At the HSE06 (relaxed in HSE06) level, F interstitial defect in amorphous InGaZnO4, cooling rate = 3 K/ps (fluoride site in the -1 state, F–cation distances 2.08 Å (Ga), 2.15 Å (Zn), 2.17 Å (Zn), E_F at the CB edge, vs. ½F2) (remark: a learned potential made the glass; not checked against measurements; one site in one model) shows a formation energy in charge state -1 of -3.20 eV.
According to a collision-limit estimate on PBE0-D3(BJ) with Lindemann falloff, the gas-phase reaction RhF6 → RhF5 + F (remark: not checked against measurements) has a log10 of the upper limit to the rate constant in s⁻¹ at 300 °C in 100 Pa of N2 of -0.8.
According to HSE06-D3(BJ)//r2SCAN+rVV10, the reaction BH3(g) → BH2* + H* (dissociative adsorption) at two neighbouring atoms of a step's edge (bare Si and bare Si) on otherwise H-saturated Si(001)(2×1) containing SB steps without rebonding (surface cell area 4.73 nm²) (remark: not checked against measurements) has an energy of adsorption before reaction, with negative values for bound states of -1.15 eV and a product energy referenced to the separated reactants of -2.11 eV.
At the r2SCAN+rVV10 level, one CH4 molecule on free-standing graphene with a six-atom hole (one ring) whose 6 rim atoms are replaced by N (at the transition state for passing through) (remark: the molecule can also react with the sheet) shows a perpendicular distance d of the centre of mass from the sheet's central plane of 0.00 Å, a COM-to-defect-center distance projected onto the sheet plane of 0.00 Å, a net molecular charge (Bader) of -0.01 e, a closest H(molecule)···N(sheet) contact of 2.13 Å, a longest C-H bond length in the molecule of 1.077 Å and a pore expansion (mean in-plane displacement of the nearest atoms away from the guest) of 0.03 Å.
At the LAK on r2SCAN geometries level, a Zn atom (bonded to 4 O; 3.95 Å from the defect) at interstitial H (charge -1; as a hydroxyl; nearest metals Ga at 2.4 Å, Zn at 2.6 Å, In at 2.7 Å, In at 2.7 Å and Zn at 3.0 Å) in non-crystalline In–Ga–Zn oxide with [In]:[Ga]:[Zn] = 1:3:6 (remark: such values missed their lab check; a learned potential made the glass; metals trap two of the electrons, and in HSE06 such forms are almost never as stable as charge +1) shows a QCC C_Q for Zn-67 of 15.3 MHz.
At the r2SCAN+rVV10 level, the tetragonal P42/nmc phase of Hf0.5Zr0.5O2 with Gd (3.12% of cation sites) and Ga (3.12% of cation sites), charge-balanced by vacancies on 1.56% of the O sublattice (zero stress, one Hf15Zr15GdGaO63 special quasirandom structure (SQS)) shows an ECN of Gd of 7.8, an average bond distance of Gd to its bonded neighbors of 2.348 Å, an ECN of Hf of 6.5, an average bond distance of Hf to its bonded neighbors of 2.132 Å, an ECN of Zr of 6.5 and an average bond distance of Zr to its bonded neighbors of 2.142 Å.
At the LDA level, perovskite SrTiO3 with 4 Sr replaced by Ca in a supercell of 8 formula units (single SQS, (001) film under +3% biaxial strain, space group Pm, pseudocubic axes a ≤ b) (remark: not checked against measurements; the perovskite cell's tilts and polarity may come from its cation order; for one orientation of the dopants; the cell is polar, so this may be a frozen ferroelectric's response; omits the quantum motion that keeps real SrTiO3 non-polar; includes local shifts around the defects) shows an ionic polarization calculated from formal charges of 39.7 μC cm⁻².
According to BEEF-vdW on rescaled rev-vdW-DF2 geometries, inward diffusion of F at the Cu(111) surface (2.0 F atoms/nm², from its most stable site on the surface to that up to 2.15 Å deep) (remark: not checked against measurements) has an overall classical barrier height (ZPE excluded) of 2.44 eV.
According to LAK on r2SCAN geometries, an In atom (bonded to 6 O at 2.00 to 2.46 Å) in amorphous In-Ga oxide (In:Ga = 2:1) (defect-free, quenched sample 2) (remark: such values missed their lab check, which had only other elements; a learned potential made the glass) has an indium-115 quadrupolar coupling C_Q of -302 MHz.
At the ωB97M-V/SMD//B3LYP-D4 level, the first transition state in the aqueous cleavage of the Si-N bond of Si(OH)2-NH in the ring Si(OH)2NH(SiH2NH)2 (a cluster model of silicon nitride) by HF (3 further explicit waters, etchant at 1 mol/L, associative path; at this point: Si-F forms) shows a Wiberg bond index of the Si–N bond to the leaving group of 0.51, a net atomic charge of the silicon centre from intrinsic atomic orbitals of 1.84 e, an IAO charge q(N) of the leaving atom of -0.95 e and a WBI of the forming Si–F bond of 0.15.
According to HSE06 on r2SCAN geometries, an O atom (bonded to 3 Ga at 1.81 to 1.89 Å) in Ga2O3 in the amorphous phase (melt-quench model no. 1, without defects) (remark: such values missed their lab check; a learned potential made the glass) has an oxygen-17 quadrupolar coupling C_Q of 5.07 MHz.
According to r2SCAN+rVV10, one CO2 molecule in a-SiO2 after densification (most favorable site in one cell, center to nearest glass atom 2.48 Å before insertion, shortest contact after insertion 2.58 Å for C–O, no thermal motion) (remark: the glass is a bond-switching model) has a net molecular charge (Bader) of -0.03 e, a maximum bond length in the molecule of 1.168 Å, a maximum displacement d_max of any glass atom of 0.15 Å and a glass strain energy of 0.09 eV.